Calculated properties

DD-RSH-CAM predicts that a substitutional Sc impurity at the Ga site (Sc_Ga) in GaAl3P4 [P-43m] (atomically ordered alloy) has a Sc–P nearest-neighbour bond length for charge 0 of 2.52 Å and a scandium displacement from the lattice site in the 0 charge state of 0.01 Å.